According to DFT-PBEsol, the band of the symmetric C-H stretch of CH3 bonded to Si (one mode per cell) at the reacting site before the step Cl* + SiMe3* → SiMe3Cl (earlier: SiMe3Cl dissociates at its bond to Cl) on pristine Mo(110) slab (1.1 nm² per periodic cell) (remark: not checked against measurements) has an infrared band strength per cell for out-of-plane polarisation of 6.1 km/mol.
According to rev-vdW-DF2, the band of the C-C stretch of CH3 bonded to C (mixed with the rock of CH3 bonded to C; the higher in wavenumber of 2 such; one mode per cell) at the reacting site before the step O-AlMe(OiPr)* + H2O → O-Al(OH)(OiPr)* + CH4 (earlier: AlMe2(OiPr) monomer binds at O-H and loses Me as CH4) on amorphous InGaZnO4 with 6.9 OH per nm² (1.2 nm² cell) (remark: not checked against measurements; one small patch, and a learned potential made the glass) has an infrared band strength per cell for out-of-plane polarisation of 1.1 km/mol.
According to r²SCAN+rVV10, the band of the antisymmetric C-H stretch of CH2 bonded to C and Si (mixed with the C-H stretch of CH2 bonded to two C; one mode per cell) at the reacting site before the step O-H* + O-Si(nPr)Cl2* → (O)2Si(nPr)Cl* + HCl (earlier: Si(nPr)Cl3 binds at O-H and loses Cl as HCl) on amorphous SiO2 with 4.1 OH per nm² (1.5 nm² cell) (remark: not checked against measurements; one small patch, and a learned potential made the glass) has an infrared band strength per cell for out-of-plane polarisation of 0.0 km/mol.
At the DFT-PBEsol level, the band of the Si-H stretch of SiH bonded to two Cl and Si (one mode per cell) at the reacting site after the step SiHCl3(g) → SiHCl2* + Cl* (at the two atoms of one dimer (bare Si and bare Si)) on otherwise Cl-terminated Si(001)-2×1 (2.4 nm² per periodic cell) (remark: not checked against measurements; the product may have lower forms; rough, from few k-points) shows an infrared band strength per cell, summed over the two in-plane axes of 29 km/mol.